Calculated properties

LAK on r2SCAN geometries gives a Ga atom (bonded to 4 O; 3.76 Å from the defect) at an O vacancy holding two H (charge 0; as two H on metals; the missing O was bonded to 3 Ga; nearest metals Ga at 1.8 Å, Ga at 1.9 Å, Ga at 2.0 Å, Ga at 2.8 Å and Ga at 3.2 Å) in amorphous Ga2O3 (remark: such values missed their lab check; a learned potential made the glass) a quadrupole coupling C_Q of ⁷¹Ga of 16.5 MHz.